formula & system & functional & remark & O 1s XPS binding energy shift (initial-state approximation) referenced to the mean of all O sites in the defect-free film [eV] & defect-induced initial-state shift in the O 1s binding energy of the same atom [eV] \\
\hline
low-density a-InGaZnO$_{4}$ (ρ = 5.24 g/cm³) & O atom (bonded to 1 In, 1 Ga and 1 Zn; 3.10 Å from the defect) at an O vacancy holding two H (charge +2; as one H on metal and a hydroxyl; the missing O was bonded to 2 In and 1 Ga; nearest metals Ga at 1.8 Å, In at 2.3 Å, In at 2.4 Å, Ga at 3.2 Å and In at 3.4 Å) & r²SCAN & not checked against measurements; a learned potential made the glass; without the cell's charged background, about 0.2 eV higher per unit of positive charge; with the core hole its sign may differ & 0.40 & 0.52 \\